Relaxed structures from a DFT study of the reaction SiH3N(CH3)2* → SiH2N(CH3)2* + H* on Si-terminated C54-TiSi2(111) precovered with 13.2 F per nm²

They can include metastable forms and reference structures, such as a clean host or a free molecule. Learned potentials proposed many of the starting structures, and made any amorphous part.

A slab (F18Si48Ti24), relaxed in rev-vdW-DF2 with the first 30 atoms held:
90
Lattice="11.8869 0 0 -3.2621 11.4608 0 0 0 25" pbc="T T F"
Si 0.07 2.651 6
Si 6.014 2.651 6
Si 2.945 6.471 6
Si 8.889 6.471 6
Si -0.123 10.292 6
Si 5.82 10.292 6
Si 3.042 1.896 6.934
Si 8.986 1.896 6.934
Si -0.026 5.716 6.934
Si 5.917 5.716 6.934
Si 2.849 9.536 6.934
Si 8.792 9.536 6.934
Ti 5.072 0.384 7.256
Ti 11.016 0.384 7.256
Ti 2.004 4.204 7.256
Ti 7.947 4.204 7.256
Ti -1.065 8.024 7.256
Ti 4.879 8.024 7.256
Ti -0.968 3.448 8.19
Ti 4.975 3.448 8.19
Ti 1.907 7.269 8.19
Ti 7.85 7.269 8.19
Ti -1.162 11.089 8.19
Ti 4.782 11.089 8.19
Si 1.062 1.936 8.512
Si 7.005 1.936 8.512
Si 3.937 5.757 8.512
Si 9.88 5.757 8.512
Si 0.868 9.577 8.512
Si 6.812 9.577 8.512
Si 4.006 1.194 9.403
Si 9.927 1.203 9.437
Si 0.928 5.003 9.433
Si 6.922 5.056 9.448
Si -2.142 8.842 9.412
Si 3.831 8.83 9.422
Si 2.897 3.469 9.695
Si 8.855 3.458 9.655
Si -0.202 7.283 9.688
Si 5.787 7.276 9.737
Si 2.703 11.058 9.674
Si 8.638 11.116 9.674
Si 5.897 2.717 10.487
Si 0.007 2.65 10.74
Si 8.836 6.506 10.744
Si -0.171 10.325 10.691
Si 5.74 10.316 10.697
Si 2.908 6.48 10.759
Ti 1.8 8.778 10.937
Ti 2.014 1.167 11.007
Ti 7.859 1.152 11.007
Ti -1.029 4.951 11.038
Ti 7.753 8.841 11.021
Ti 4.935 4.999 11.099
Ti 10.859 0.348 11.932
Ti 4.96 0.387 11.896
Si 9.763 2.649 11.917
Ti 7.874 4.222 11.875
Si 3.955 2.707 12.034
Ti 1.852 4.14 11.978
Ti -1.253 8.009 11.965
Ti 4.7 8.009 11.974
Si -2.159 10.38 12.011
Si 3.689 10.367 11.979
Si 0.879 6.599 12.067
Si 6.882 6.559 12.28
Si 6.242 2.381 12.809
Si 1.739 9.412 13.305
Si 1.388 1.563 13.404
F -0.928 4.83 13.422
Si 7.046 9.384 13.416
F -1.486 9.572 13.421
Si 4.23 5.421 13.477
F 6.597 11.018 13.633
F 1.062 3.184 13.739
Si 9.384 5.337 13.651
F 0.764 6.802 13.716
F 9.818 6.992 13.658
F 1.052 10.912 13.732
F 2.65 4.978 13.828
F 3.946 7.053 13.779
F -0.149 1.079 13.865
F 7.016 3.344 13.931
F 7.004 6.676 13.948
F 5.518 8.88 13.867
F 2.232 1.159 14.702
F 4.919 4.951 14.838
F 2.214 8.998 14.77
F 7.889 9.185 14.756
F 9.178 5.088 15.211
